- BaCaRu₂O₆ [No. 31], at 5 GPa: r2SCAN meta-GGA density of states within about 0.4 eV of the Fermi energy 0.796 states/eV per atom
- W₄Te₇S [No. 6], -0.75% biaxial strain in the (001) plane: r2SCAN+D3(BJ) density of states within about 0.4 eV of the Fermi energy 0.219 states/eV per atom, E_strain 1.543 meV/atom, half-trace of the in-plane stress tensor (compression negative) -1.407 GPa
- Nb₂Mo₃Se₁₀ [No. 8], -1.2% biaxial strain in the (001) plane: GFN1-xTB (tight binding) (remark: doubtful: it relaxed to a cell whose proportions differ from the given one's by over 8%) density of states within about 0.4 eV of the Fermi energy 0.599 states/eV per atom, E_strain 2.010 meV/atom, half-trace of the in-plane stress tensor (compression negative) -1.565 GPa
- V₆MnCo [No. 65], at 2.5 GPa: r2SCAN meta-GGA density of states within about 0.4 eV of the Fermi energy 0.833 states/eV per atom
- Ni2Pd4Cu3In3 [P3m1]: rSCAN density of states within about 0.4 eV of the Fermi energy 0.519 states/eV per atom
- Mg₄NiPtS₈ [No. 12], -1.6% uniaxial strain along [100]: DFT (PBEsol) (remark: doubtful: the average over energy may be far from the value at the Fermi level itself, and can even change the other way) density of states within about 0.4 eV of the Fermi energy 0.382 states/eV per atom
- NbWMn₄ [No. 164], +1% biaxial strain in the (0001) plane: r2SCAN+SOC (remark: doubtful: the average over energy may be far from the value at the Fermi level itself, and can even change the other way) density of states within about 0.4 eV of the Fermi energy 1.308 states/eV per atom
- CoNiCu₃ [No. 8]: DFT-LDA density of states within about 0.4 eV of the Fermi energy 0.745 states/eV per atom, degree of spin polarisation around EF -43.18 %, largest atomic spin magnetic moment 1.507 Bohr magnetons
- NbW₃Ni₄Ge₄ [No. 6]: HSE06 hybrid DFT density of states within about 0.4 eV of the Fermi energy 0.296 states/eV per atom
- MgCd₃Nb₄Bi₄ [No. 38]: r2SCAN-L (remark: doubtful) density of states within about 0.4 eV of the Fermi energy 0.510 states/eV per atom
- YSi₂ [No. 15], on the lattice of NpSi2: r2SCAN meta-GGA density of states within about 0.4 eV of the Fermi energy 0.409 states/eV per atom
- Nb₃VAs₄Te₄ [No. 5], at 8 GPa: mBEEF density of states within about 0.4 eV of the Fermi energy 0.478 states/eV per atom, degree of spin polarisation around EF 27.06 %, largest atomic spin magnetic moment 2.005 Bohr magnetons
- Nb₂Ir₃Ru₃ [No. 164]: DFT (PBEsol) density of states within about 0.4 eV of the Fermi energy 0.960 states/eV per atom, Hill shear modulus 161.6 GPa, Hill-averaged Young's modulus 414.5 GPa, elastic modulus C11 525.6 GPa, elastic modulus C12 223.6 GPa, elastic modulus C13 194.6 GPa
- Eu₂AuZn₂Sb₃ [No. 194], at 0.5 GPa: DFT (PBEsol) density of states within about 0.4 eV of the Fermi energy 1.825 states/eV per atom, degree of spin polarisation around EF 92.06 %, largest atomic spin magnetic moment 6.567 Bohr magnetons
- Ru₂ZnGa [No. 139]: AM05 density of states within about 0.4 eV of the Fermi energy 0.941 states/eV per atom
- CoNi₅O₈ [No. 216], +1% biaxial strain in the (111) plane: r2SCAN meta-GGA (remark: doubtful: the cells may be in different spin or electronic states, so their differences needn't come from the stated change) density of states within about 0.4 eV of the Fermi energy 0.753 states/eV per atom, degree of spin polarisation around EF 33.88 %, largest atomic spin magnetic moment 2.355 Bohr magnetons